Computed values

ScTiMo₄ [No. 216] was studied in SCAN, where its volume equals 17.3 Å3/atom.